First-principles data

formula & case & functional & remark & quadrupole coupling C_Q of ¹⁷O [MHz] & field-gradient asymmetry η \\
\hline
amorphous InGaZnO$_4$ & O atom (bonded to 2 In and 1 Ga; to 2 In, 1 Ga and 1 Zn without the defect; 2.59 Å from the defect) at an O vacancy holding one H (charge -1; as H on metal; the missing O was bonded to 1 In, 2 Ga and 1 Zn; nearest metals Zn at 1.8 Å, Ga at 2.2 Å, Ga at 2.4 Å, In at 2.5 Å and Ga at 2.9 Å) & r2SCAN & such values missed their lab check; a learned potential made the glass; it may ionize in a larger cell; metals trap two of the electrons, and in HSE06 such forms are almost never as stable as charge +1; includes a lasting rearrangement of the glass & 6.00 & 0.30 \\